First-principles data

Calculations on a (010) slab of Sc5GeS5 [C2/m, No. 12] (7.8 Å thin film) with PBEsol yield a work function Φ of 3.79 eV.
With HSE06, we obtain for a (11-20) slab of SnZnIrSr [R3m, No. 160] (4.4 Å thin film) a work function Φ of 3.13 eV.
With r2SCAN, we obtain for a (101)-cut slab of Ta4GeSi (≈8 Å thick, Ge → Pb substitution at the outermost Ge sites) a work function Φ of 4.08 eV.
Calculations on a (001) slab of Rh2Cr [I41/amd, No. 141] (22.6 Å thin film) with PBEsol yield a work function Φ of 4.95 eV.
Calculations on a (10-10) slab of hexagonal SnTi3 (5.1 Å thin film) with r²SCAN+SOC yield a work function Φ of 4.46 eV.
With HISS, we obtain for the (001) surface of ScGe2 [Cmcm] (9.4 Å film) a work function Φ of 4.16 eV.
With PBEsol, we obtain for a (11-20) slab of InPdPtLa [P-6m2, No. 187] (11.5 Å thin film) a work function Φ of 3.60 eV.
With PBEsol, we obtain for a (101) film of EuRu2As2 (about 8 Å thick) a work function Φ of 4.63 eV.
Calculations on a (11-20) slab of ZnSnSbBi [R3m, No. 160] (9.1 Å thin film) with LDA yield a work function Φ of 4.56 eV.
Calculations on Sb substituting for Te (site 3 of 5) in a sheet of In2Ga4Te5Se (1 in 15) with r2SCAN (remark: doubtful) yield a work function Φ of 5.29 eV.
With HSE06, we obtain for a (100) slab of ZrHfCN [I-4m2, No. 119] (4.6 Å thin film) a work function Φ of 2.35 eV.
Calculations on a nanosheet of 1T-CoSe2 (3-layer stack) with rVV10 yield a work function Φ of 5.58 eV.
Calculations on the (100) surface of V2IrTe6 [C2/m] (9.6 Å film) with HSEsol (remark: doubtful) yield a work function Φ of 5.27 eV.
Calculations on the (110) surface of Y5Bi4Te [I4/m] (13.9 Å film) with PBEsol yield a work function Φ of 3.71 eV.
With HSEsol+SOC, we obtain for a (10-10)-cut slab of AlHf2B6 (~9 Å slab cut parallel to {11-20} of the hexagonal parent structure, with Ti occupying the outermost Hf sites) a work function Φ of 4.74 eV.
With r2SCAN, we obtain for the (110) surface of ScZrRh2 [Fm-3m] (9.1 Å film) a work function Φ of 4.06 eV.